First-principles data

crystal & case & theory & remark & ionisation energy [eV] \\
\hline
ScBiSb$_2$Se$_2$Te$_4$ & two-dimensional (2D) nanosheet & SCAN & doubtful & 5.59 \\
InS & two-dimensional (2D) nanosheet, -1.2% uniaxial strain along the shortest lattice vector & HSE06 hybrid DFT & - & 6.95 \\